First-principles data

compound, system, functional, remark, overall reaction energy of the same dissociative step from non-interacting reactants to the most stable final state found (which may not be bonded as written) [eV]
fluorinated anatase TiO2(001) with 4.7 terminal F per nm², "etch step HF(g) → F (on 1 Ti) + H (on 1 O), with the surface's Ti-F formed (HF splitting its H-F bond, starting over Ti and O), 1.28 nm² cell", rev-vdW-DF2//r2SCAN+rVV10, not checked against measurements; other bonds change too, -0.82